DFT results

1. CoSr2O3Br in P4/nmm: DFT (PBE) net magnetization 0.00 μB/atom
2. V3LiO4 in Pm-3m: r2SCAN+U largest atom-resolved magnetic moment 1.96 Bohr magnetons, μ_0M_s 0.00 T, magnitude of the spin polarization at the Fermi level 0.0 %, energy gain of the FM state over the most stable alternative spin configuration -242.4 meV per magnetic atom
3. VTiO4 in P2_1: r2SCAN+U (remark: the magnetic order is undecided) net magnetization 0.17 μB/atom
4. Rh4CaBaP4 in P4/mmm: r2SCAN meta-GGA V/N 17.7 Å³/atom
5. Zr4CdAl2 in Cmmm: r2SCAN meta-GGA net magnetization 0.00 μB/atom
6. Mn3Rb2Te4 in C222: HSE06 hybrid DFT calculated energy band gap 2.23 eV
7. BeCuTl2F6 in C2/c: r2SCAN meta-GGA density ρ 6.35 g/cm³, energy of cohesion 4.11 eV atom⁻¹
8. NbAlSe4Br4 in P-1: r2SCAN+rVV10 V/N 28.3 Å³/atom
9. Ba2CoPtO6 in P-3m1: r2SCAN meta-GGA (remark: the magnetic order is undecided) largest atom-resolved magnetic moment 0.62 Bohr magnetons, μ_0M_s 0.08 T, magnitude of the spin polarization at the Fermi level 100 %, energy gain of the FM state over the most stable alternative spin configuration 3 meV per magnetic atom
10. NaSrFeIrO6 in P21: r2SCAN+U V/N 11.7 Å³/atom
11. Li5Fe4O9 in P1: r2SCAN+U V/N 10.9 Å³/atom
12. Cr2Mn3O8 in P-1: r2SCAN meta-GGA density ρ 4.72 g/cm³, energy of cohesion 5.13 eV atom⁻¹, electronic DOS g(EF) 0.231 per eV per atom
13. Tl2HgF6 in R-3m: r2SCAN meta-GGA heat of formation -1.80 eV atom⁻¹
14. CdCaCs4Se4 in Pban: r2SCAN+rVV10 V/N 39.0 Å³/atom
15. VTiMn2O6 in P1: r2SCAN+U heat of formation -2.58 eV atom⁻¹
16. RhGdLaTe3 in Cmcm: r2SCAN meta-GGA bulk modulus 59 GPa
17. MgCsBr3 in Pm-3m: HSE06 hybrid DFT calculated energy band gap 3.90 eV
18. WNiB in Cmcm: r2SCAN meta-GGA density ρ 13.49 g/cm³, energy of cohesion 6.55 eV atom⁻¹, electronic DOS g(EF) 0.49 per eV per atom
19. MnCuNaTe2 in P3m1: r2SCAN meta-GGA heat of formation -0.61 eV atom⁻¹
20. BaVO3 in P21/m: r2SCAN+U heat of formation -2.88 eV atom⁻¹
21. NiMnO(PO4) in C2/c: r2SCAN+U (remark: the magnetic order is undecided) net magnetization 0.25 μB/atom
22. NiLiO2 in C2: r2SCAN+U+rVV10 V/N 8.2 Å³/atom
23. GaIrRuGe2 in P-4c2: r2SCAN meta-GGA net magnetization 0.00 μB/atom
24. 1T-ZrSe2 in P-3m1: HSE06 hybrid DFT calculated energy band gap 0.96 eV [lab value: band gap 1.1 eV (1T)]
25. RbP3O8 in P1: DD-r2SCANH with spin-orbit coupling calculated energy band gap 10.21 eV
26. TcV2O6Cl2 in P-3m1: r2SCAN+rVV10 energy above the lowest-energy combination of other phases 4 meV/atom
27. FeCuLiF6 in Pc: r2SCAN meta-GGA calculated smallest direct gap 1.19 eV
28. Cu2Rh in P-3m1: r2SCAN meta-GGA density ρ 10.25 g/cm³, energy above the lowest-energy combination of other phases 43 meV/atom, energy of cohesion 4.37 eV atom⁻¹, electronic DOS g(EF) 0.66 per eV per atom
29. NaBiNi2O6 in P312: r2SCAN+U largest atom-resolved magnetic moment 1.68 Bohr magnetons, μ_0M_s 0.00 T, energy gain of the FM state over the most stable alternative spin configuration -1 meV per magnetic atom
30. WScO4 in Pnc2: r2SCAN+U heat of formation -2.89 eV atom⁻¹
31. FeBaO3 in C2/c: r2SCAN+U density ρ 5.63 g/cm³, energy above the lowest-energy combination of other phases 72 meV/atom [lab value: FeBaO3 (perovskite type): density 6.303 g/cm³ (X-ray cell volume)]
32. CsInSnCl6 in Pna21: a fit to the RPA's screening (on r2SCAN's bands) inverse screening length μ 1.18 Å⁻¹